compound & case & method & remark & result \\
\hline
amorphous InGaZnO4 of low density (5.53 g/cm³) & - & DFT (r2SCAN) & a learned potential made the glass & average QTAIM (Bader) atomic charge of In 1.94 e; average QTAIM (Bader) atomic charge of Ga 1.94 e; average QTAIM (Bader) atomic charge of Zn 1.31 e; average QTAIM (Bader) atomic charge of O -1.30 e \\
tetragonal polymorph of ZrO2 (P42/nmc) with 3.12% of its cation sites taken by In and 3.12% by Nb & σ = 0, single SQS configuration, Zr30InNbO64 & r2SCAN+rVV10 & - & average AIM (Bader) charge of In 2.03 e; average AIM (Bader) charge of Zr 2.70 e; average AIM (Bader) charge of Nb 2.85 e; average AIM (Bader) charge of O -1.34 e \\